Calculated properties

non-crystalline In–Ga–Zn oxide with [In]:[Ga]:[Zn] = 1:4:1, Ga atom (neighbours O at 1.81, 1.86 and 1.87 Å; H at 1.63 Å; nearest metal Ga at 2.95 Å; 1.63 Å from the defect) at an O vacancy holding one H (charge +1; as H on metal; the missing O was bonded to 3 Ga and 1 Zn; nearest metals Ga at 1.8 Å, Ga at 2.0 Å, Ga at 2.4 Å, Zn at 2.6 Å and Ga at 3.6 Å) / LAK on r²SCAN geometries (remark: such values missed their lab check; a learned potential made the glass) / quadrupole coupling C_Q of ⁷¹Ga: -18.3 MHz / field-gradient asymmetry η: 0.66